DFT results

The band of the antisymmetric Si-O stretch of O bonded to two Si (one mode per cell) at the reacting site before the step O-SiMe3* + InMe3 → O-InMe2* + SiMe4 (earlier: SiMe3(NMe2) binds at O-H and loses NMe2 as HNMe2) on (101) surface of α-cristobalite SiO₂ with 4.9 Q³ silanols/nm² (cell covering 1.6 square nanometres) was studied in rev-vdW-DF2, where its mean length of the stretching bonds equals 1.640 Å.